DFT results

TASK gives an O vacancy near the a-HfO2/monolayer-MoS2 interface (3-coordinated site (all Hf) in amorphous HfO2, 4.2 Å away from interface 1) (remark: one site in one model; one charge is only metastable; the same calculation in HSE06 missed its lab check) a (+1/0) charge transition level above the VBM of monolayer MoS2 of 2.72 eV.